When the reaction HCOOH* → CHOH* + O* on Ru(0001) precovered with 9.8 CO per nm² (1.02 nm² cell) is calculated with rev-vdW-DF2, the d(O–C) at the transition state for the bond being cleaved is 1.67 angstrom, the imaginary frequency of the transition state (magnitude, rigid slab) is 302 cm^-1, the q_Bader(ads) at the TS is -0.36 e and the ΔE_ZPE‡ for the forward reaction is -0.06 eV.
We ran rev-vdW-DF2 on the reaction cyclo[CH(O)CHCHCHCH]* → (Cp)* + O* on Rh(111) precovered with 9.9 O per nm² (1.01 nm² cell) (remark: the layer rearranges into a higher form than its reference, and a lower one may exist; the search may have missed a lower arrangement of the layer) and found that its d(O–C) at the transition state for the bond being cleaved is 2.02 angstrom, its imaginary frequency of the transition state (magnitude, rigid slab) is 381 cm^-1, its q_Bader(ads) at the TS is -0.38 e and its ΔE_ZPE‡ for the forward reaction is -0.09 eV.
We ran rev-vdW-DF2 on the reaction HCOOH* → CHOH* + O* on Mo(110) precovered with 8.9 Cl per nm² (1.12 nm² cell) (remark: the layer rearranges into a higher form than its reference, and a lower one may exist) and found that its d(O–C) at the transition state for the bond being cleaved is 1.69 angstrom, its imaginary frequency of the transition state (magnitude, rigid slab) is 196 cm^-1, its q_Bader(ads) at the TS is -0.87 e and its ΔE_ZPE‡ for the forward reaction is -0.02 eV.